Calculated properties

non-crystalline As2Se3, one HF molecule, at one supercell's bottleneck, with a closest H–Se contact of 2.03 Å and its centre 2.06 Å from the nearest atom of the empty host by transition-state theory on r2SCAN+rVV10 (remark: not checked against measurements; a learned potential made the glass; may hold only below about 10^3 Pa; a lower path may be missing; uncertain by an order of magnitude or more; a real film may be far more permeable) => cell-specific log10 permeability (mol/(m s Pa), dilute gas, T = 25 °C) -20.3
standard-density a-SiO2 network prepared by the bond-switch technique, one NO molecule, at the bottleneck in one periodic cell, closest contact 2.63 Å between O of the gas and O of the glass, opening centred 2.48 Å from the nearest atom of the undisturbed structure by transition-state theory on r2SCAN+rVV10 (remark: not checked against measurements; the glass is a bond-switching model; the search can miss sites where the gas takes an electron or reacts; uncertain by an order of magnitude or more; a real film may be far more permeable) => cell-specific log10 permeability (mol/(m s Pa), dilute gas, T = 25 °C) -16.1, cell-specific log10 permeability (mol/(m s Pa), dilute gas, T = 200 °C) -15.5, cell-specific log10 permeability (mol/(m s Pa), dilute gas, T = 400 °C) -15.2, cell-specific log10 permeability (mol/(m s Pa), dilute gas, T = 900 °C) -14.7
amorphous Na2Si2O5, one N2 molecule, at one cell's bottleneck, centred 0.74 Å from the nearest atom of the undisturbed glass, closest contact N to Na 2.34 Å by transition-state theory on r2SCAN+rVV10 (remark: not checked against measurements; a learned potential made the glass; bonds of the glass change; what the saddle joins is unconfirmed; the barrier is only a lower bound for its path; one of the path's saddles is unconfirmed, so the barrier may be too low; a lower path may be missing; uncertain by an order of magnitude or more; a real film may be far more permeable) => cell-specific log10 permeability (mol/(m s Pa), dilute gas, T = 25 °C) -35.2, cell-specific log10 permeability (mol/(m s Pa), dilute gas, T = 200 °C) -27.8, cell-specific log10 permeability (mol/(m s Pa), dilute gas, T = 400 °C) -24.0
amorphous Sc2O3, one Ar atom by transition-state theory on r2SCAN+rVV10 (remark: not checked against measurements; a learned potential made the glass; uncertain by an order of magnitude or more; a real film may be far more permeable; in some cells a lower path may be missing, or what the saddle joins is unconfirmed, or the top is approximate, as no saddle converged, or the gas only turns or shifts at the saddle) => decadic logarithm of the gas permeability coefficient in mol/(m s Pa), low-concentration limit, 25 °C, median of 5 model cells -96.7, decadic logarithm of the gas permeability coefficient in mol/(m s Pa), low-concentration limit, 200 °C, median of 5 model cells -66.3, decadic logarithm of the gas permeability coefficient in mol/(m s Pa), low-concentration limit, 400 °C, median of 5 model cells -50.9
amorphous GeSe, one H2O molecule by transition-state theory on r2SCAN on r2SCAN+rVV10 geometries (remark: not checked against measurements; a learned potential made the glass; uncertain by an order of magnitude or more; a real film may be far more permeable; in some cells a lower path may be missing, or what the saddle joins is unconfirmed, or the barrier is only a lower bound for its path) => decadic logarithm of the gas permeability coefficient in mol/(m s Pa), low-concentration limit, 200 °C, median of 5 model cells -24.7, decadic logarithm of the gas permeability coefficient in mol/(m s Pa), low-concentration limit, 400 °C, median of 5 model cells -21.9
non-crystalline GeS2, one CO molecule, at one supercell's bottleneck, with a closest O–S contact of 3.00 Å and its centre 2.46 Å from the nearest atom of the empty host by transition-state theory on r2SCAN+rVV10 (remark: not checked against measurements; a learned potential made the glass; uncertain by an order of magnitude or more; a real film may be far more permeable) => cell-specific log10 permeability (mol/(m s Pa), dilute gas, T = 25 °C) -21.6, cell-specific log10 permeability (mol/(m s Pa), dilute gas, T = 200 °C) -19.1, cell-specific log10 permeability (mol/(m s Pa), dilute gas, T = 400 °C) -17.7
non-crystalline Y2O3, one He atom by transition-state theory on PBE0-D3(BJ) on r2SCAN+rVV10 geometries (remark: not checked against measurements; a learned potential made the glass; uncertain by an order of magnitude or more; a real film may be far more permeable; in some cells counted from a lower form of the glass) => decadic logarithm of the gas permeability coefficient in mol/(m s Pa), low-concentration limit, 25 °C, median of 5 model cells -37.7, decadic logarithm of the gas permeability coefficient in mol/(m s Pa), low-concentration limit, 200 °C, median of 5 model cells -28.8, decadic logarithm of the gas permeability coefficient in mol/(m s Pa), low-concentration limit, 400 °C, median of 5 model cells -24.3
non-crystalline ZnSnO3, one Ne atom, at one cell's bottleneck, in a ring of 2 Sn, 4 Zn and 6 O atoms, centred 1.44 Å from the nearest atom of the undisturbed glass, closest contact Ne to O 2.18 Å by transition-state theory on r2SCAN+rVV10 (remark: not checked against measurements; a learned potential made the glass; bonds of the glass change; uncertain by an order of magnitude or more; a real film may be far more permeable) => cell-specific log10 permeability (mol/(m s Pa), dilute gas, T = 25 °C) -57.5, cell-specific log10 permeability (mol/(m s Pa), dilute gas, T = 200 °C) -41.4, cell-specific log10 permeability (mol/(m s Pa), dilute gas, T = 400 °C) -33.3